First-principles data

MS0 predicts that In<sub>8</sub>PAs<sub>3</sub>Sb<sub>4</sub> (R3m) has a theoretical E<sub>g</sub> of 0.00 eV.